DFT results

CdGeS4Zn (space group I-4, tetragonal) by LDA -> enthalpy of formation -0.6 eV/atom
Cu2SSe3SnZn (space group Cm, monoclinic), on the lattice of Cu2CdSnSe3S by PBEsol (remark: without LO-TO splitting) -> highest Γ-point phonon frequency 277 1/cm
AgAl2CuO4 (space group P-6m2, hexagonal), -3.6% biaxial strain in the (0001) plane by r2SCAN -> a-axis length 2.761 Å, cell parameter along the c axis 11.89 Å, density ρ 6.121 g/cm^3, average nearest-neighbor distance 1.899 Å, shortest Al–neighbor distance in the first coordination shell 1.872 Å, longest Al bond length in the first coordination shell 1.874 Å
AlGa3N4 (space group P3m1, trigonal) by r2SCAN -> volume 11 Å³ per atom